Computed values

amorphous phase of InGaZnO$_{4}$ (3 K/ps quench), O atom (bonded to 3 In and 1 Ga; 3.22 Å from the defect) at interstitial H (charge +1; as a hydroxyl; nearest metals Zn at 2.4 Å, Zn at 2.5 Å, In at 2.6 Å, In at 2.8 Å and Ga at 3.3 Å) / DFT (r2SCAN) (remark: not checked against measurements; a learned potential made the glass; without the cell's charged background, about 0.2 eV higher per unit of positive charge; with the core hole its sign may differ) / O 1s XPS binding energy shift (initial-state approximation) referenced to the mean of all O sites in the defect-free film 0.36 eV / ΔE$_{B}$(O 1s, initial state) with respect to the same site in the defect-free cell 0.15 eV